{"formula": "wurtzite GaN", "sg": "P6_3mc, no. 186", "case": "vacancy–arsenic complex (V_Ga–As_N), charge -2, spin 1/2, about Cs symmetry, nucleus: Ga with 3 N at 1.94 to 1.97 Å and 1 As at 2.37 Å, 2.37 Å from the atom with the most spin", "xc": "r2SCAN on HSE06 geometries", "remark": "the isotropic part lacks core polarization; in a test radical the isotropic part was over 25% off the all-electron value", "A_iso(⁶⁹Ga) [MHz]": 71.0, "dipolar hyperfine coupling T(⁶⁹Ga) (A∥ = A_iso + 2T) [MHz]": 9.79}